Relaxed structures from a DFT study of an As vacancy near the interface of pseudomorphic In0.5Al0.5As on In0.5Ga0.5As(001)

They can include metastable forms and reference structures, such as a clean host or a free molecule. Learned potentials proposed many of the starting structures, and made any amorphous part.

A periodic cell (Al24As95Ga24In48, charge +1), relaxed in r2SCAN:
191
Lattice="11.8138 0 0 0 11.8138 0 0 0 35.1779" pbc="T T T"
As 4.295 1.437 0.689
As 10.206 1.439 0.693
As 1.592 4.404 0.686
As 7.501 4.417 0.694
As 4.3 7.347 0.692
As 10.202 7.346 0.691
As 1.594 10.322 0.694
As 7.499 10.32 0.688
Ga 2.948 2.93 2.158
Ga 8.857 2.934 2.159
In 5.904 5.888 2.174
In 11.81 5.882 2.165
Ga 2.95 8.84 2.159
Ga 8.855 8.84 2.158
In 5.903 11.793 2.169
In 11.811 11.794 2.174
As 1.587 1.469 3.631
As 7.493 1.47 3.627
As 4.304 4.409 3.627
As 10.212 4.41 3.629
As 1.585 7.374 3.625
As 7.494 7.378 3.63
As 4.305 10.317 3.629
As 10.211 10.316 3.628
In 5.903 2.947 5.106
In 11.81 2.947 5.107
Ga 2.949 5.899 5.088
Ga 8.857 5.901 5.09
In 5.903 8.854 5.107
In 11.81 8.852 5.105
Ga 2.949 11.807 5.09
Ga 8.856 11.807 5.089
As 4.304 1.47 6.565
As 10.211 1.469 6.564
As 1.587 4.438 6.564
As 7.494 4.438 6.564
As 4.304 7.376 6.563
As 10.212 7.376 6.564
As 1.586 10.345 6.564
As 7.494 10.345 6.564
In 5.903 0.007 8.04
In 11.811 0.008 8.042
Ga 2.948 2.961 8.024
Ga 8.857 2.96 8.022
In 5.903 5.915 8.04
In 11.81 5.913 8.04
Ga 2.95 8.867 8.022
Ga 8.856 8.867 8.023
As 1.586 1.5 9.503
As 7.494 1.497 9.499
As 4.303 4.438 9.501
As 10.212 4.436 9.5
As 1.587 7.405 9.498
As 7.493 7.405 9.501
As 4.305 10.343 9.5
As 10.211 10.344 9.5
Ga 2.95 0.021 10.956
Ga 8.855 0.021 10.957
In 5.904 2.973 10.97
In 11.81 2.978 10.98
Ga 2.949 5.93 10.957
Ga 8.857 5.927 10.956
In 5.904 8.882 10.976
In 11.811 8.88 10.971
As 4.308 1.497 12.435
As 10.21 1.497 12.437
As 1.586 4.474 12.442
As 7.494 4.462 12.432
As 4.303 7.405 12.438
As 10.213 7.404 12.434
As 1.587 10.371 12.433
As 7.494 10.373 12.439
In 5.905 0.037 13.913
In 11.81 0.03 13.905
Ga 2.952 2.99 13.885
Ga 8.852 2.986 13.891
In 5.904 5.938 13.903
In 11.81 5.952 13.918
Ga 2.948 8.897 13.891
Ga 8.86 8.894 13.889
As 1.588 1.528 15.358
As 7.494 1.527 15.381
As 4.311 4.459 15.371
As 10.212 4.459 15.368
As 7.496 7.427 15.363
As 1.582 7.452 15.385
As 4.301 10.372 15.373
As 10.214 10.368 15.373
Ga 8.864 0.045 16.825
Ga 2.947 0.061 16.816
In 11.806 2.989 16.837
Ga 2.947 5.952 16.808
Ga 8.858 5.952 16.814
In 5.91 8.906 16.829
In 5.901 2.998 16.859
In 0.003 8.937 16.873
As 4.288 1.521 18.324
As 10.217 1.516 18.318
As 1.596 4.478 18.292
As 7.524 4.472 18.317
As 4.297 7.43 18.29
As 10.212 7.422 18.299
As 7.5 10.393 18.298
As 1.571 10.477 18.338
In 11.777 5.904 19.749
In 5.921 5.967 19.737
Al 8.864 8.916 19.741
Al 2.954 8.963 19.702
In 5.905 0.05 19.767
Al 2.904 2.99 19.769
Al 8.888 2.994 19.788
In 0.011 0.154 19.882
As 1.549 7.496 21.144
As 7.508 1.52 21.238
As 4.32 4.43 21.23
As 7.502 7.446 21.211
As 4.285 10.395 21.229
As 10.218 10.377 21.228
As 10.255 4.436 21.291
As 1.555 1.699 21.415
Al 3.228 6.265 22.343
Al 8.87 5.959 22.643
Al 2.906 0.045 22.683
Al 8.892 0.055 22.686
In 5.952 3.001 22.736
In 5.927 8.938 22.673
In 11.777 8.896 22.726
In 0.12 3.338 23.08
As 4.336 1.458 24.143
As 10.261 1.529 24.142
As 7.577 4.446 24.155
As 10.258 7.319 24.159
As 4.343 7.392 24.156
As 1.606 10.349 24.154
As 7.562 10.343 24.15
In 0.108 5.511 25.251
Al 8.873 2.905 25.64
In 5.948 5.866 25.599
Al 2.907 8.814 25.601
Al 8.887 8.807 25.608
In 5.925 11.742 25.649
In 11.769 11.782 25.601
Al 3.186 2.619 25.919
As 1.548 7.176 26.883
As 10.254 4.402 27.027
As 7.503 1.439 27.089
As 4.322 4.405 27.074
As 7.505 7.365 27.075
As 4.286 10.262 27.071
As 10.215 10.279 27.079
As 1.541 1.384 27.16
In 0.01 8.705 28.446
Al 2.907 5.867 28.506
Al 8.886 5.87 28.499
Al 8.86 11.763 28.542
In 5.922 2.893 28.595
In 11.775 2.952 28.59
In 5.9 8.816 28.569
Al 2.95 11.712 28.577
As 4.291 1.41 30.012
As 10.204 1.415 30.013
As 1.602 4.405 30.013
As 7.528 4.413 29.991
As 4.281 7.314 29.981
As 10.214 7.325 29.991
As 1.571 10.217 29.967
As 7.503 10.306 30.01
Al 2.947 2.909 31.47
Al 8.857 2.911 31.468
In 5.9 5.863 31.475
In 11.808 5.871 31.496
Al 2.945 8.796 31.462
Al 8.863 8.818 31.457
In 0.001 11.734 31.462
In 5.907 11.77 31.504
As 1.59 1.429 32.918
As 7.503 1.456 32.943
As 4.301 4.38 32.934
As 10.204 4.382 32.938
As 1.595 7.352 32.948
As 7.501 7.356 32.924
As 4.29 10.28 32.929
As 10.205 10.284 32.936
In 5.902 2.924 34.429
In 11.811 2.908 34.412
Al 2.952 5.87 34.401
Al 8.853 5.876 34.395
In 5.904 8.825 34.417
In 11.81 8.829 34.428
Al 2.948 11.776 34.393
Al 8.859 11.782 34.397

A periodic cell (Al24As95Ga24In48, charge -2, net moment 1 μB), relaxed in r2SCAN:
191
Lattice="11.8138 0 0 0 11.8138 0 0 0 35.1779" pbc="T T T"
As 4.302 1.444 0.679
As 10.213 1.442 0.681
As 1.597 4.399 0.674
As 7.504 4.412 0.68
As 4.308 7.351 0.681
As 10.214 7.352 0.68
As 1.596 10.318 0.68
As 7.504 10.314 0.678
Ga 2.951 2.932 2.142
Ga 8.86 2.933 2.14
In 0.003 5.881 2.144
Ga 2.954 8.841 2.14
Ga 8.86 8.838 2.14
In 5.907 11.792 2.146
In 5.908 5.886 2.152
In 0 11.792 2.151
As 1.587 1.469 3.624
As 7.494 1.468 3.621
As 4.307 4.412 3.622
As 10.215 4.412 3.621
As 1.588 7.374 3.618
As 7.496 7.376 3.623
As 4.308 10.32 3.622
As 10.214 10.318 3.623
In 5.903 2.946 5.098
In 11.81 2.946 5.099
Ga 2.949 5.9 5.082
Ga 8.857 5.9 5.082
In 5.904 8.854 5.098
In 11.811 8.851 5.097
Ga 2.949 11.807 5.083
Ga 8.856 11.807 5.082
As 4.303 1.471 6.564
As 10.21 1.47 6.563
As 1.585 4.439 6.563
As 7.491 4.438 6.562
As 4.303 7.378 6.563
As 10.21 7.377 6.563
As 1.584 10.346 6.562
As 7.492 10.345 6.563
In 5.899 0.006 8.045
In 11.807 0.007 8.046
Ga 2.945 2.962 8.028
Ga 8.852 2.96 8.026
In 5.9 5.913 8.045
In 11.806 5.913 8.046
Ga 2.946 8.869 8.025
Ga 8.853 8.867 8.027
As 1.58 1.501 9.506
As 7.488 1.5 9.503
As 4.299 4.438 9.506
As 10.206 4.436 9.504
As 1.581 7.41 9.501
As 7.488 7.407 9.505
As 4.299 10.343 9.505
As 10.206 10.343 9.506
Ga 2.942 0.022 10.972
Ga 8.848 0.021 10.972
In 5.896 2.973 10.991
In 11.802 2.976 10.996
Ga 2.939 5.933 10.97
Ga 8.849 5.927 10.972
In 5.896 8.881 10.993
In 11.804 8.88 10.993
As 4.296 1.496 12.447
As 10.2 1.494 12.447
As 1.572 4.48 12.445
As 7.484 4.467 12.446
As 4.295 7.404 12.447
As 10.204 7.4 12.446
As 1.577 10.376 12.446
As 7.484 10.377 12.447
In 5.892 0.034 13.943
In 11.799 0.033 13.94
Ga 2.936 2.998 13.906
Ga 8.842 2.986 13.919
In 5.89 5.938 13.938
Ga 2.938 8.898 13.92
Ga 8.847 8.894 13.913
In 11.795 5.945 13.953
As 1.568 1.548 15.373
As 7.478 1.531 15.394
As 4.291 4.458 15.386
As 10.193 4.455 15.394
As 1.575 7.444 15.396
As 7.483 7.434 15.38
As 4.288 10.374 15.393
As 10.202 10.362 15.386
Ga 2.928 0.078 16.847
Ga 8.847 0.044 16.856
In 5.885 3.004 16.897
In 11.792 2.999 16.896
Ga 2.933 5.949 16.86
Ga 8.83 5.949 16.864
In 5.89 8.899 16.876
In 11.801 8.918 16.903
As 4.272 1.534 18.346
As 10.192 1.511 18.337
As 1.576 4.489 18.336
As 4.291 7.42 18.322
As 10.207 7.403 18.321
As 7.48 10.397 18.317
As 1.56 10.468 18.322
As 7.465 4.499 18.351
Al 2.932 8.962 19.731
In 5.886 0.06 19.814
Al 2.911 3.017 19.843
Al 8.845 3.012 19.805
Al 8.846 8.901 19.766
In 11.8 0.107 19.893
In 5.845 5.946 19.872
In 11.788 5.937 19.855
As 7.518 7.428 21.238
As 1.568 7.543 21.173
As 4.288 10.379 21.245
As 10.184 10.363 21.246
As 7.466 1.552 21.266
As 10.223 4.414 21.294
As 4.192 4.515 21.345
As 1.542 1.627 21.375
Al 2.912 0.039 22.715
Al 8.832 0.031 22.702
Al 8.911 5.965 22.724
In 5.951 8.934 22.708
In 5.848 3.021 22.764
Al 2.833 6.135 22.769
In 11.723 8.84 22.767
In 0.025 3.132 23.061
As 4.385 7.458 24.145
As 10.165 1.44 24.19
As 4.227 1.525 24.204
As 7.539 4.441 24.162
As 1.597 10.325 24.16
As 7.551 10.352 24.184
As 10.401 7.167 24.265
In 1.148 5.242 24.727
Al 8.947 8.739 25.55
In 5.891 0.009 25.626
In 5.908 5.891 25.607
Al 2.953 8.815 25.627
In 11.792 11.781 25.627
Al 2.799 2.954 25.716
Al 8.916 2.986 25.678
As 1.584 7.141 26.849
As 10.409 4.552 26.851
As 7.529 1.455 27.083
As 4.325 4.377 27.081
As 7.538 7.345 27.066
As 10.22 10.245 27.069
As 4.309 10.305 27.082
As 1.555 1.404 27.165
Al 8.952 5.793 28.411
In 0.037 8.654 28.383
In 11.718 2.995 28.465
Al 2.952 5.887 28.472
In 5.928 8.813 28.515
Al 8.875 11.755 28.512
In 5.926 2.904 28.55
Al 2.943 11.738 28.555
As 1.58 10.2 29.945
As 4.298 1.425 30.008
As 10.216 1.431 29.985
As 1.605 4.39 29.963
As 7.555 4.4 29.973
As 4.314 7.332 29.983
As 10.214 7.307 29.96
As 7.517 10.299 29.999
Al 2.941 2.924 31.433
Al 8.867 2.905 31.438
In 0.013 5.859 31.428
In 5.931 5.858 31.426
Al 2.958 8.8 31.438
Al 8.884 8.805 31.42
In 0.012 11.737 31.397
In 5.913 11.773 31.458
As 1.595 1.424 32.9
As 7.509 1.447 32.933
As 4.309 4.393 32.915
As 10.218 4.388 32.921
As 1.602 7.341 32.929
As 7.519 7.349 32.916
As 4.301 10.29 32.923
As 10.216 10.293 32.913
In 0.004 2.906 34.373
In 5.904 2.925 34.387
Al 2.959 5.87 34.376
Al 8.868 5.872 34.372
In 0.004 8.828 34.382
In 5.914 8.822 34.379
Al 2.953 11.781 34.371
Al 8.867 11.777 34.373

A periodic cell (Al24As95Ga24In48, charge +1), relaxed in HSE06:
191
Lattice="11.8138 0 0 0 11.8138 0 0 0 35.1779" pbc="T T T"
As 4.3 1.434 0.681
As 10.21 1.436 0.685
As 1.589 4.402 0.678
As 7.497 4.415 0.686
As 4.305 7.343 0.684
As 10.207 7.343 0.683
As 1.59 10.319 0.686
As 7.496 10.318 0.68
Ga 2.949 2.928 2.152
Ga 8.857 2.932 2.152
In 5.904 5.885 2.166
In 11.811 5.88 2.158
Ga 2.951 8.837 2.152
Ga 8.855 8.838 2.152
In 5.904 11.79 2.161
In 11.811 11.792 2.166
As 1.583 1.467 3.625
As 7.489 1.467 3.622
As 4.31 4.406 3.622
As 10.218 4.408 3.623
As 1.581 7.371 3.62
As 7.49 7.375 3.625
As 4.311 10.315 3.623
As 10.216 10.314 3.623
In 5.904 2.944 5.102
In 11.811 2.945 5.103
Ga 2.949 5.897 5.084
Ga 8.857 5.898 5.085
In 11.811 8.85 5.1
In 5.904 8.852 5.102
Ga 2.95 11.804 5.086
Ga 8.857 11.805 5.085
As 4.309 1.468 6.562
As 10.216 1.467 6.561
As 1.583 4.435 6.561
As 7.49 4.435 6.562
As 4.309 7.374 6.56
As 10.217 7.374 6.562
As 1.582 10.342 6.562
As 7.49 10.342 6.561
In 5.904 0.004 8.037
In 11.811 0.006 8.039
Ga 2.949 2.958 8.023
Ga 8.857 2.958 8.022
In 5.904 5.912 8.038
In 11.811 5.911 8.037
Ga 2.95 8.865 8.021
Ga 8.857 8.865 8.022
As 1.582 1.497 9.504
As 7.49 1.494 9.499
As 4.309 4.436 9.501
As 10.218 4.435 9.501
As 1.583 7.402 9.498
As 7.489 7.402 9.501
As 4.31 10.342 9.5
As 10.216 10.342 9.5
Ga 2.951 0.019 10.958
Ga 8.856 0.018 10.959
In 5.904 2.971 10.971
In 11.811 2.976 10.98
Ga 2.95 5.928 10.958
Ga 8.857 5.925 10.958
In 5.904 8.88 10.977
In 11.812 8.878 10.972
As 4.312 1.495 12.438
As 10.215 1.495 12.44
As 1.583 4.471 12.444
As 7.49 4.459 12.436
As 4.308 7.404 12.441
As 10.218 7.403 12.438
As 1.583 10.368 12.436
As 7.49 10.37 12.442
In 5.906 0.034 13.916
In 11.81 0.029 13.907
Ga 2.953 2.988 13.89
Ga 8.853 2.984 13.896
In 5.904 5.936 13.905
In 11.811 5.95 13.92
Ga 2.949 8.895 13.896
Ga 8.861 8.892 13.894
As 1.583 1.525 15.364
As 7.49 1.523 15.387
As 4.316 4.458 15.377
As 10.217 4.458 15.374
As 1.578 7.449 15.391
As 7.492 7.424 15.369
As 4.306 10.371 15.38
As 10.22 10.368 15.379
Ga 8.864 0.043 16.833
Ga 2.947 0.059 16.823
In 11.807 2.987 16.842
Ga 8.858 5.95 16.822
Ga 2.948 5.95 16.816
In 5.91 8.904 16.836
In 5.901 2.996 16.864
In 0.003 8.935 16.879
As 4.292 1.522 18.332
As 10.222 1.517 18.327
As 1.593 4.474 18.3
As 7.519 4.468 18.324
As 4.301 7.429 18.299
As 10.216 7.422 18.307
As 7.496 10.388 18.307
As 1.567 10.473 18.346
In 5.921 5.965 19.744
Al 8.864 8.913 19.749
Al 2.955 8.961 19.709
In 5.905 0.047 19.772
Al 2.903 2.987 19.777
Al 8.887 2.992 19.795
In 11.777 5.902 19.754
In 0.011 0.153 19.888
As 1.546 7.494 21.148
As 7.506 1.516 21.242
As 4.324 4.428 21.234
As 7.499 7.442 21.217
As 4.288 10.393 21.235
As 10.221 10.376 21.234
As 10.257 4.436 21.294
As 1.551 1.699 21.424
Al 3.232 6.267 22.345
Al 8.87 5.957 22.647
Al 2.905 0.043 22.687
Al 8.891 0.052 22.692
In 5.954 2.998 22.738
In 5.927 8.935 22.676
In 11.778 8.894 22.728
In 0.11 3.333 23.081
As 4.341 1.454 24.144
As 10.263 1.525 24.147
As 7.575 4.442 24.158
As 10.261 7.317 24.16
As 4.35 7.394 24.161
As 1.604 10.346 24.158
As 7.559 10.34 24.153
In 0.1 5.51 25.254
Al 8.873 2.901 25.643
In 5.95 5.863 25.599
Al 2.907 8.812 25.604
Al 8.887 8.804 25.609
In 5.926 11.74 25.649
In 11.77 11.778 25.603
Al 3.193 2.61 25.927
As 1.545 7.171 26.881
As 10.255 4.397 27.029
As 7.499 1.435 27.09
As 4.327 4.405 27.076
As 7.503 7.362 27.075
As 4.289 10.261 27.071
As 10.218 10.275 27.079
As 1.538 1.378 27.162
In 0.011 8.701 28.443
Al 2.906 5.865 28.506
Al 8.885 5.866 28.5
Al 8.861 11.759 28.542
In 5.922 2.891 28.591
In 11.776 2.948 28.589
In 5.9 8.813 28.566
Al 2.951 11.708 28.578
As 4.295 1.408 30.009
As 10.208 1.413 30.011
As 1.599 4.401 30.01
As 7.524 4.408 29.989
As 4.285 7.312 29.978
As 10.218 7.322 29.988
As 1.568 10.212 29.964
As 7.5 10.302 30.007
Al 2.948 2.906 31.467
Al 8.857 2.908 31.464
In 5.9 5.86 31.471
In 11.808 5.868 31.491
Al 2.946 8.794 31.459
Al 8.863 8.815 31.453
In 0.002 11.731 31.457
In 5.907 11.768 31.499
As 1.588 1.425 32.913
As 7.5 1.452 32.938
As 4.305 4.378 32.929
As 10.207 4.379 32.933
As 1.593 7.349 32.942
As 7.499 7.352 32.919
As 4.294 10.278 32.924
As 10.208 10.282 32.93
In 5.903 2.921 34.421
In 11.812 2.905 34.404
Al 2.953 5.867 34.395
Al 8.853 5.873 34.388
In 5.904 8.823 34.409
In 11.81 8.826 34.419
Al 2.949 11.774 34.387
Al 8.859 11.779 34.391

A periodic cell (Al24As95Ga24In48, charge -1), relaxed in HSE06:
191
Lattice="11.8138 0 0 0 11.8138 0 0 0 35.1779" pbc="T T T"
As 4.306 1.448 0.66
As 10.211 1.448 0.665
As 1.589 4.413 0.652
As 7.498 4.421 0.666
As 4.308 7.357 0.666
As 10.214 7.357 0.659
As 1.591 10.327 0.666
As 7.498 10.326 0.657
Ga 2.947 2.936 2.127
Ga 8.857 2.939 2.132
In 0.002 5.891 2.134
In 5.906 5.893 2.144
Ga 2.952 8.846 2.132
Ga 8.858 8.845 2.128
In 5.906 11.798 2.137
In 11.811 11.8 2.142
As 1.585 1.471 3.614
As 7.491 1.471 3.612
As 4.311 4.412 3.61
As 10.223 4.415 3.61
As 1.585 7.377 3.611
As 7.493 7.38 3.613
As 4.315 10.322 3.612
As 10.22 10.32 3.612
In 5.904 2.947 5.093
In 11.813 2.948 5.093
Ga 2.951 5.899 5.077
Ga 8.86 5.901 5.078
In 5.906 8.854 5.094
In 11.812 8.853 5.094
Ga 2.952 11.808 5.079
Ga 8.858 11.807 5.078
As 4.313 1.468 6.562
As 10.221 1.467 6.56
As 1.587 4.435 6.561
As 7.494 4.435 6.561
As 4.313 7.374 6.559
As 10.221 7.374 6.562
As 1.586 10.342 6.561
As 7.493 10.341 6.561
In 0 0.003 8.046
In 5.907 0.002 8.045
Ga 2.952 2.956 8.03
Ga 8.861 2.955 8.029
In -0.001 5.908 8.046
In 5.905 5.909 8.046
Ga 2.953 8.862 8.028
Ga 8.859 8.862 8.029
As 1.587 1.491 9.511
As 7.495 1.489 9.509
As 4.312 4.43 9.512
As 10.224 4.427 9.513
As 1.587 7.398 9.508
As 7.493 7.397 9.51
As 4.316 10.334 9.51
As 10.22 10.336 9.51
Ga 2.954 0.01 10.978
Ga 8.86 0.01 10.981
In 0.004 2.965 11.005
In 5.908 2.963 10.994
Ga 2.95 5.92 10.982
Ga 8.859 5.916 10.979
In -0.001 8.87 10.995
In 5.908 8.871 11
As 4.318 1.482 12.456
As 10.222 1.482 12.461
As 1.587 4.46 12.469
As 7.494 4.451 12.456
As 4.314 7.391 12.46
As 10.221 7.39 12.457
As 1.587 10.359 12.455
As 7.495 10.36 12.464
In 0 0.013 13.949
Ga 2.965 2.977 13.928
Ga 8.86 2.973 13.931
In 5.905 5.921 13.946
Ga 2.95 8.881 13.929
Ga 8.863 8.876 13.933
In 5.907 0.021 13.953
In 11.801 5.927 13.959
As 1.583 1.524 15.39
As 7.497 1.512 15.411
As 4.338 4.429 15.419
As 10.203 4.446 15.418
As 1.587 7.415 15.407
As 7.495 7.405 15.403
As 10.229 10.342 15.413
As 4.308 10.357 15.407
Ga 8.869 0.031 16.873
Ga 2.95 0.058 16.862
In 0.002 2.988 16.896
In 5.947 2.988 16.94
Ga 2.948 5.914 16.864
Ga 8.833 5.924 16.906
In 0.005 8.879 16.916
In 5.904 8.878 16.88
As 4.312 7.383 18.326
As 1.581 10.427 18.335
As 7.495 10.37 18.325
As 4.304 1.525 18.362
As 10.213 1.521 18.354
As 1.586 4.469 18.358
As 10.23 7.368 18.359
As 7.511 4.467 18.454
Al 2.958 8.913 19.73
In 5.916 0.043 19.809
Al 8.847 8.867 19.771
In 11.81 0.085 19.854
Al 2.933 2.999 19.85
Al 8.961 3.01 19.921
In 5.815 5.911 19.91
In 11.779 5.875 19.895
As 7.537 7.364 21.248
As 1.555 7.517 21.18
As 4.346 10.308 21.22
As 10.166 10.386 21.215
As 1.603 1.537 21.332
As 7.479 1.547 21.274
As 4.123 4.518 21.424
As 10.444 4.302 21.508
Al 8.85 0.046 22.702
In 5.849 3.014 22.742
Al 8.934 5.876 22.692
In 5.955 8.859 22.707
In 11.748 8.923 22.687
Al 2.968 11.773 22.654
Al 2.693 6.128 22.866
In 0.487 2.947 23.344
As 4.296 1.422 24.135
As 10.228 1.469 24.158
As 7.519 4.441 24.162
As 10.271 7.339 24.158
As 4.324 7.443 24.169
As 1.592 10.344 24.157
As 7.541 10.341 24.157
In 0.617 5.911 24.92
Al 2.665 2.742 25.454
In 5.938 0.004 25.625
Al 8.94 2.989 25.616
In 5.844 5.855 25.598
Al 8.866 8.795 25.596
Al 2.975 8.896 25.636
In 11.74 11.746 25.635
As 10.459 4.559 26.795
As 4.121 4.319 26.891
As 1.603 7.335 26.98
As 7.484 7.327 27.043
As 1.53 1.365 27.134
As 7.528 1.511 27.057
As 4.345 10.343 27.094
As 10.167 10.262 27.097
In 5.813 2.939 28.432
In 11.753 2.995 28.441
Al 8.962 5.835 28.368
Al 2.928 5.856 28.443
In 5.919 8.813 28.529
In 11.803 8.762 28.482
Al 8.84 11.803 28.517
Al 2.951 11.76 28.555
As 7.51 4.405 29.861
As 4.296 7.313 29.948
As 4.296 1.455 29.988
As 10.217 1.467 29.956
As 1.587 4.401 29.956
As 10.198 7.313 29.961
As 1.582 10.26 29.973
As 7.5 10.318 29.99
Al 2.94 2.942 31.428
Al 8.829 2.931 31.384
In -0.001 5.868 31.433
In 5.942 5.868 31.391
Al 2.951 8.799 31.423
Al 8.866 8.823 31.418
In 0 11.789 31.413
In 5.9 11.793 31.45
As 1.591 1.456 32.9
As 7.502 1.469 32.904
As 4.323 4.41 32.889
As 10.19 4.393 32.887
As 1.591 7.351 32.914
As 7.503 7.361 32.897
As 4.295 10.296 32.899
As 10.215 10.309 32.895
In 5.901 2.936 34.376
In 11.796 2.929 34.363
Al 2.961 5.88 34.359
Al 8.857 5.882 34.357
In 5.904 8.835 34.37
In 11.812 8.842 34.373
Al 2.947 11.788 34.358
Al 8.859 11.794 34.355

A periodic cell (Al24As95Ga24In48, charge -2, net moment 1 μB), relaxed in HSE06:
191
Lattice="11.8138 0 0 0 11.8138 0 0 0 35.1779" pbc="T T T"
As 4.308 1.442 0.671
As 10.219 1.439 0.672
As 1.594 4.398 0.665
As 7.502 4.411 0.672
As 4.314 7.348 0.672
As 10.22 7.349 0.671
As 1.594 10.317 0.672
As 7.502 10.313 0.669
Ga 2.953 2.93 2.134
Ga 8.862 2.931 2.131
In 0.004 5.879 2.135
In 5.91 5.885 2.143
Ga 2.956 8.839 2.132
Ga 8.863 8.837 2.132
In 0.003 11.791 2.143
In 5.909 11.791 2.138
As 1.585 1.467 3.618
As 7.491 1.467 3.614
As 4.313 4.41 3.616
As 10.221 4.411 3.615
As 1.585 7.372 3.612
As 7.493 7.375 3.617
As 4.314 10.319 3.616
As 10.22 10.317 3.617
In 5.905 2.944 5.092
In 11.812 2.945 5.093
Ga 2.951 5.899 5.077
Ga 8.859 5.899 5.077
In -0.001 8.85 5.091
In 5.906 8.852 5.093
Ga 2.951 11.806 5.078
Ga 8.858 11.806 5.077
As 4.308 1.471 6.561
As 10.215 1.47 6.56
As 1.582 4.437 6.559
As 7.488 4.437 6.559
As 4.309 7.377 6.559
As 10.216 7.377 6.56
As 1.581 10.344 6.558
As 7.489 10.344 6.56
In 5.901 0.006 8.042
In 11.808 0.006 8.042
Ga 2.946 2.961 8.027
Ga 8.854 2.96 8.025
In 5.901 5.913 8.042
In 11.808 5.912 8.042
Ga 2.947 8.868 8.024
Ga 8.854 8.867 8.026
As 1.576 1.5 9.505
As 7.484 1.499 9.503
As 4.304 4.439 9.505
As 10.211 4.436 9.504
As 1.577 7.408 9.501
As 7.484 7.406 9.504
As 4.305 10.344 9.504
As 10.212 10.344 9.505
Ga 2.943 0.022 10.973
Ga 8.849 0.021 10.973
In 5.897 2.973 10.99
In 11.803 2.976 10.995
Ga 2.941 5.932 10.972
Ga 8.85 5.927 10.974
In 5.897 8.881 10.992
In 11.805 8.88 10.992
As 4.301 1.498 12.448
As 10.205 1.496 12.449
As 1.569 4.478 12.447
As 7.48 4.466 12.447
As 4.3 7.406 12.449
As 10.209 7.402 12.448
As 1.574 10.374 12.448
As 7.48 10.376 12.449
In 5.893 0.035 13.944
In 11.799 0.034 13.94
Ga 2.937 2.998 13.911
Ga 8.843 2.987 13.924
In 5.891 5.939 13.939
Ga 2.938 8.898 13.925
Ga 8.848 8.894 13.918
In 11.796 5.945 13.954
As 1.564 1.547 15.378
As 7.473 1.531 15.399
As 4.296 4.461 15.39
As 10.198 4.458 15.399
As 1.57 7.443 15.401
As 7.479 7.432 15.384
As 4.293 10.376 15.398
As 10.207 10.365 15.391
Ga 8.847 0.045 16.864
Ga 2.929 0.079 16.854
In 5.885 3.006 16.902
In 11.792 2.999 16.9
Ga 2.933 5.95 16.868
Ga 8.83 5.95 16.872
In 5.891 8.9 16.88
In 11.801 8.919 16.907
As 10.195 1.515 18.346
As 1.573 4.487 18.343
As 4.295 7.424 18.329
As 10.211 7.407 18.328
As 7.477 10.395 18.324
As 1.556 10.467 18.329
As 4.276 1.538 18.353
As 7.461 4.497 18.358
Al 2.932 8.964 19.737
In 5.886 0.061 19.818
Al 8.845 3.013 19.813
Al 8.847 8.902 19.774
In 11.8 0.108 19.9
Al 2.913 3.019 19.851
In 5.844 5.946 19.877
In 11.791 5.94 19.859
As 7.515 7.428 21.243
As 1.567 7.543 21.177
As 4.291 10.383 21.249
As 7.463 1.552 21.272
As 10.224 4.421 21.297
As 4.195 4.519 21.349
As 10.188 10.365 21.252
As 1.54 1.627 21.382
Al 2.912 0.04 22.721
Al 8.831 0.031 22.706
Al 8.91 5.968 22.731
In 5.95 8.935 22.707
In 5.846 3.022 22.765
Al 2.826 6.132 22.777
In 11.722 8.836 22.769
In 0.013 3.129 23.058
As 4.389 7.458 24.144
As 10.167 1.439 24.197
As 4.23 1.526 24.207
As 7.536 4.439 24.163
As 1.595 10.321 24.162
As 7.547 10.35 24.186
As 10.409 7.162 24.272
In 1.144 5.24 24.736
Al 8.947 8.736 25.547
In 5.89 0.009 25.625
In 5.908 5.891 25.605
Al 2.954 8.811 25.627
In 11.795 11.778 25.628
Al 2.796 2.955 25.718
Al 8.916 2.989 25.682
As 10.415 4.557 26.847
As 1.583 7.136 26.847
As 7.526 1.452 27.082
As 4.33 4.376 27.079
As 7.537 7.342 27.065
As 10.223 10.243 27.065
As 4.314 10.302 27.081
As 1.554 1.4 27.166
Al 8.95 5.788 28.409
In 0.034 8.65 28.377
In 5.926 2.901 28.547
In 11.719 2.994 28.459
Al 2.955 5.884 28.47
In 5.93 8.811 28.512
Al 8.876 11.753 28.509
Al 2.945 11.733 28.554
As 1.576 10.194 29.938
As 4.303 1.422 30.005
As 10.221 1.43 29.98
As 1.603 4.386 29.958
As 7.551 4.396 29.971
As 4.32 7.331 29.98
As 10.218 7.302 29.956
As 7.516 10.296 29.996
Al 2.943 2.921 31.427
Al 8.868 2.902 31.433
In 0.016 5.856 31.421
In 5.932 5.856 31.422
Al 2.96 8.797 31.432
Al 8.886 8.802 31.414
In 0.014 11.734 31.389
In 5.915 11.771 31.453
As 1.594 1.421 32.893
As 7.509 1.444 32.928
As 4.313 4.391 32.909
As 10.223 4.385 32.914
As 1.601 7.338 32.922
As 7.518 7.347 32.909
As 4.305 10.288 32.916
As 10.222 10.291 32.906
In 0.006 2.904 34.363
In 5.907 2.923 34.379
Al 2.961 5.868 34.369
Al 8.87 5.87 34.364
In 0.007 8.826 34.372
In 5.916 8.82 34.37
Al 2.955 11.779 34.363
Al 8.869 11.774 34.365
